Crystal; Space group; System; Functional; Remark; Result
Zr7NbPd2; Amm2; -; DFT-PBEsol; doubtful: the cell and its end members may not have kept one structure; enthalpy of mixing ΔH_mix from the Fmmm end members Nb4Pd and Zr4Pd 13.73 meV per atom
Mg2NiCu; Fm-3m, #225; -; HSE12; -; calculated energy gap 0.0 eV
NbRu2CN2; Amm2, #38; -; optB86b-vdW; -; electronic density of states near the Fermi level (within about 0.2 eV) 0.609 states/eV per atom
ScNb4Cu; P4/mmm, #123; -; DFT-PBEsol; -; "electronic density of states near the Fermi level (within about 0.2 eV) 1.028 states/eV per atom; polarization-averaged intraband plasma energy 5.146 eV; unscreened plasma energy in the basal plane 5.842 eV; intraband plasma energy for polarisation parallel to the c axis 3.346 eV; mean ρ_0 × λ over crystal directions 8.690 10⁻¹⁶ Ω m²; resistivity–mean free path product in the basal plane 6.810 10⁻¹⁶ Ω m²"
Li7TaO6; R3, #146; (0001) plane strained biaxially by -1.2%; DFT (r2SCAN); -; volume per atom 9 Å³ per atom
Au2InAlS2Se2; C2; -2% biaxial strain in the (010) plane; DFT (r2SCAN); -; "a 7.998 Å; ρ_calc 6.419 g/cm3; mean distance to the closest neighbouring atom 2.355 Å"
Na2AgSn; F-43m, #216; -; DFT (LDA); -; "elastic modulus C44 29.12 GPa; polycrystalline Poisson's ratio ν (Hill average) 0.307; longitudinal wave speed c_L in a polycrystal 3.537 km s⁻¹; transverse wave speed c_T in a polycrystalline solid 1.867 km s⁻¹; Debye characteristic temperature from elastic data 227.2 K"
In2Al2P3As; R3m; -; GFN1-xTB (tight binding); -; minimum optical phonon frequency ω_min at the Γ point (imaginary modes negative) 22.38 1/cm
SbB3As4; P-4m2, #115; -; BEEF-vdW; -; electronic density of states near the Fermi level (within about 0.2 eV) 0.225 states/eV per atom
Pb2SnSTe2; P-3m1, #164; -; SCAN; -; effective mass of electrons 0.14 m_0
K2Na2OSe; P4mm, #99; (100) plane strained biaxially by -1.6%; mBEEF; -; calculated lowest direct bandgap 2.712 eV
MoRh2Zn; P4/mmm, #123; -; r²SCAN+SOC; -; volume per atom 14 Å³ per atom
Mg2SnGeS6; R3, #146; -; DFT (r2SCAN); without LO-TO splitting; top zone-centre optical mode 361 1/cm
In3AlN3As; Pmm2, #25; -; DFT (r2SCAN); -; ΔH_f -0.2 eV/atom
Hf2NbSb; P4/mmm, #123; -; SCAN+rVV10; -; calculated energy gap 0.0 eV
Na2ScSbSe4; P2/m; -; MACE-MPA-0 (machine-learned potential); -; "polycrystalline shear modulus in the Voigt-Reuss-Hill approximation 22.37 GPa; Young's modulus E in the Hill approximation 56.20 GPa; polycrystalline Poisson's ratio ν (Hill average) 0.256; longitudinal wave speed c_L in a polycrystal 3.943 km s⁻¹; transverse wave speed c_T in a polycrystalline solid 2.258 km s⁻¹; Debye characteristic temperature from elastic data 255.4 K"
AuBiIn; F-43m, #216; -; DFT (r2SCAN); -; "electronic density of states near the Fermi level (within about 0.2 eV) 0.579 states/eV per atom; ⟨v_F⟩ 8.331 10⁵ m/s"
GeSn9; R3m, #160; (0001) plane strained biaxially by +1.5%; hybrid DFT (HSE06); -; volume per atom 35 Å³ per atom
NiAg2Zn3; P4/mmm, #123; -; SevenNet-0 (machine-learned potential); -; "elastic modulus C44 17.04 GPa; polycrystalline Poisson's ratio ν (Hill average) 0.429; longitudinal wave speed c_L in a polycrystal 3.712 km s⁻¹; transverse wave speed c_T in a polycrystalline solid 1.311 km s⁻¹; Debye characteristic temperature from elastic data 180.7 K"
ScHf3Zr2; P-62m; -; DFT (r2SCAN); -; "a 5.590 Å; c 5.080 Å; ρ_calc 9.213 g/cm3; mean distance to the closest neighbouring atom 3.147 Å"
Li4CaAs2; R-3m, #166; -; DFT-PBEsol; -; bulk elastic modulus 42 GPa
AlGaF6; R-3, #148; -; WC; -; volume per atom 11 Å³ per atom
RbMgSbCl6; P312, #149; -; PET-OMAD-S+D3(BJ) (machine-learned potential); -; "polycrystalline shear modulus in the Voigt-Reuss-Hill approximation 5.88 GPa; Young's modulus E in the Hill approximation 15.92 GPa; elastic modulus C11 35.77 GPa; elastic modulus C12 24.92 GPa; elastic modulus C13 14.64 GPa; elastic modulus C33 14.78 GPa"
Sr2Au2SSeF2; P4mm, #99; -; DFT-PBEsol; -; volume per atom 19 Å³ per atom